Simulation summary

1. AcZnGeH [P3m1]: r2SCAN E(VB) − E(VB−1) 0.00 eV
2. Ce₄NS₃Cl₃ [Cmc2₁]: r2SCAN saturation magnetisation μ_0M_s 0.088 T